Computed values

[r2SCAN] Mo3Ge2Si4 [I4/mmm]: mean atomic volume = 13.9 A^3/atom